DFT results

According to PBEsol, a (010) slab of ordered Sn0.5Si0.5O2 [#65] (6.4 Å thin film) has an ionisation energy of 7.57 eV.

At the r2SCAN+D3(BJ) level, a (11-20) slab of Al3As2P [#156] (8.0 Å thin film) shows an ionisation energy of 5.77 eV.

At the PBE level, a (11-20) slab of ordered InP0.5Sb0.5 [#160] (6.7 Å thin film) shows an ionisation energy of 4.86 eV.

At the optB88-vdW level, a (110)-oriented film of CuO2Zn (t_film ≈ 8 Å, surface ∥ parent {110}_tet) shows an ionisation energy of 4.68 eV.